Calculated properties

Within r2SCAN, interstitial H next to interstitial H in zinc-blende InP [F-43m] (charge 0, D2d symmetry, local vibrational mode: the 2nd highest of 3, mainly a rattling of the whole H2 molecule, 2-fold degenerate) is found to have a kinetic energy distribution (KED) fraction for one of the two H atoms in the defect of 0.50 and a proportion of the vibrational mode's kinetic energy carried by the other atom of the defect's H pair of 0.49.
cyclo[C(CH2CH3)(SiI)CHCHCHCH] on NiSi(010), terminated by both Ni and Si, axes b < a < c was studied in rev-vdW-DF2 (remark: some starts fell apart, so it may be short-lived), where its Bader charge on the adsorbate (net) equals -1.19 e, its ΔΦ upon adsorption (1 adsorbate per 1.16 nm²) equals -0.75 eV and its upper end of the adsorbate's harmonic vibrational spectrum equals 3086 1/cm.
An S atom (bonded to C and S, and to Cu of the surface; one of 2 alike) of intact adsorbed Me2S2 on Cu(111) (clean surface) (θ = 1.14 nm⁻²) was studied in PBEsol ΔSCF on r2SCAN+rVV10 geometries (remark: not checked against measurements; at best metastable, as a reacted form is lower), where its core-level S 2p3/2 binding-energy shift (relative to S bonded to C and S in gaseous Me2S2, after adding the adsorbate-free surface's work function) equals -0.86 eV.
Within r2SCAN+rVV10, the band of the antisymmetric deformation of CH3 bonded to N (4 modes per cell) at the reacting site before the step O-Hf(C5H5)(NMe2)(OH)* + H2O → O-Hf(C5H5)(OH)2* + HNMe2 (earlier: HfCp(NMe2)3 binds at O-H and loses NMe2 as HNMe2, then H2O replaces the grafted group's NMe2 with OH, releasing HNMe2) on OH-terminated α-cristobalite SiO2(101) with 4.9 single Si-OH groups per nm² (cell area 1.6 nm²) (remark: such values missed their lab check in r2SCAN+rVV10) is found to have a mean harmonic wavenumber weighted by IR intensity of 1483 1/cm and a harmonic vibrational frequency upon H-to-D isotopic substitution of 1068 1/cm.
Within HSE06, the Cl_O-V_O complex in m-ZrO2 (charge 0, spin 1/2, on the O site with 3 Zr at a mean 2.09 Å and the O site with 3 Zr at a mean 2.09 Å, about C1 symmetry, nucleus: Zr with 7 O at 2.07 to 2.27 Å, 3.09 Å from the atom with the most spin) (remark: hardly checked against measurements for such a metal; much of the isotropic part may be the PAW potential's error; the isotropic part is numerically unsure by about 3 MHz; the orbital term is left out, and may be large; the isotropic part lacks core polarization) is found to have an a_iso(⁹¹Zr) of 27.8 MHz.
An O atom (bonded to 3 In and 1 Zn at 1.96 to 2.42 Å) in amorphous In-Zn-O with In:Zn = 2:1 (defect-free quenched configuration #8) was studied in r2SCAN (remark: such values missed their lab check; a learned potential made the glass; the sign means little, as η is near 1), where its nuclear quadrupole coupling constant C_Q of ¹⁷O equals -2.52 MHz and its electric field gradient asymmetry parameter equals 0.93.
W on Hf's site next to interstitial H in HfZrO4 [Pc] (net spin 1 μB at charge 0 and 2 μB at charge -1, in a metastable form at charge 0) was studied in DD-r2SCAN (remark: the host also self-traps holes; such barriers missed their lab check, and real ones can be far lower), where its Marcus activation energy for hole capture by the defect in charge state -1 equals 2.08 eV.
Within LAK on r2SCAN geometries, an O atom (bonded to 1 In and 2 Ga; 2.84 Å from the defect) at interstitial H (charge -1; as H on metal; nearest metals In at 1.8 Å, In at 2.0 Å, In at 3.0 Å, In at 3.4 Å and Ga at 3.5 Å) in amorphous In-Ga-O with In:Ga = 2:1 (remark: such values missed their lab check; a learned potential made the glass; usually not the lowest form at this charge; includes a lasting rearrangement of the glass) is found to have a nuclear quadrupole coupling constant C_Q of ¹⁷O of 4.62 MHz.